First-principles data

| compound | space group | case | theory | remark | result |
|---|---|---|---|---|---|
| β-Si3N4(0001) covered with NH2 (6.0 nm⁻²) and NH (6.0 nm⁻²) | - | band of the antisymmetric N-H stretch of weakly hydrogen-bonded NH2 bonded to Si (9 modes per cell), A_cell = 1.5 nm² | r²SCAN+rVV10 | not checked against measurements | infrared intensity I⊥ (per cell, field perpendicular to the surface plane) 34 km/mol |
| amorphous 1:4:1 indium-gallium-zinc oxide | - | O atom (bonded to 2 Ga and 1 Zn; 3.28 Å from the defect) (the higher in coupling of 2 such) at interstitial H (charge -1; as a hydroxyl; nearest metals Ga at 2.4 Å, Zn at 2.5 Å, Zn at 2.5 Å, Ga at 2.8 Å and In at 3.0 Å) | r2SCAN meta-GGA | such values missed their lab check; a learned potential made the glass; it may ionize in a larger cell; metals trap two of the electrons, and in HSE06 such forms are almost never as stable as charge +1 | NQCC C_Q for ¹⁷O 4.39 MHz; EFG asymmetry parameter η 0.48 |
| Ru | No. 194 | (0001) cleavage through a layer of substitutional S on Ru sites, 3.95 S atoms/nm² (1 per 4 primitive surface cells), charge-neutral supercell, cleaved between atomic layers 2.13 Å apart | PBEsol on rescaled r²SCAN geometries | not checked against measurements | Griffith work of fracture after relaxation (both fracture surfaces together) 4.65 J/m2 |
| monoclinic Ga2O3 | - | Na on the Ga site, charge -1, spin 1/2, on the Ga site with 6 O at a mean 2.00 Å, about C1 symmetry, nucleus: O with 3 Ga at 1.84 to 1.97 Å, 2.8 Å from the atom with the most spin | PBEsol on HSE06 geometries | - | isotropic part of the ¹⁷O hyperfine tensor -11.2 MHz; b(¹⁷O) in A∥ = a + 2b -14.7 MHz; eQV_zz/h at the ¹⁷O nucleus 3.59 MHz; integrated spin magnetization in the atom's Voronoi volume 0.093 electrons |
| Si dangling bond (backed by three O) with added O near the interface of SiO2 on the polar faces of 4H-SiC | - | 4.6 Å deep in amorphous SiO2 measured from interface 1, SiO2 on the (0001) Si face of 4H-SiC | HSE06 hybrid DFT | one site in one model; shallow levels aren't counted; a lower structure may be missing; the passivant also bonds to other atoms | most stable defect charge state at the valence-band edge of 4H-SiC 0.00 e; q(EF = EC), 4H-SiC -1 e |
| the aqueous half-reaction [Fe(NH3)2(H2O)4]³⁺ + e⁻ ⇌ [Fe(NH3)2(H2O)4]²⁺ | - | - | r²SCAN-D4/SMD//B3LYP-D4 with 12 explicit outer waters | the method's mean absolute error on like measurements is 0.30 V | standard reduction potential E° versus the standard hydrogen electrode 0.25 V |
| interstitial O near the amorphous-SiO2-on-amorphous-InGaZnO4 interface (model 2) | - | 1.1 Å from interface 2 in the amorphous InGaZnO4 layer, with 2 In and 1 Zn nearest neighbors at charge +2 versus 2 In and 1 Zn at charge -2 | HISS | one site in one model; a metastable level in HSE06; not converged with the cell's size; the same calculation in HSE06 missed its lab check | E(-1/-2) − EV, with EV of amorphous InGaZnO4 2.04 eV |
| bare Mo(110) surface | - | p-toluidine adsorbed, slab cell with a surface area of 1.12 nm² | r²SCAN+rVV10 | - | dipole moment change per cell upon adsorption (positive end outward = positive) 0.74 e Å; work-function shift on adsorption -1.24 eV; ΔE_ZPE of adsorption -0.06 eV; molar entropy of adsorption (harmonic) at 250 °C and 1 bar -228 J/(mol K) |